Calculated properties

[r2SCAN] Sc5ZrPd6 (space group Immm): ε″ (interband, 0.5 eV) = 26, ε″ (interband, 0.75 eV) = 11, ε″ (interband, 1 eV) = 14, ε″ (interband, 1.25 eV) = 14, ε″ (interband, 1.5 eV) = 9.3, ε″ (interband, 2 eV) = 5.6
[r2SCAN] Zr5IrZn4 (space group P4/mmm): ε″ (interband, 3 eV) = 12, ε″ (interband, 5 eV) = 8.2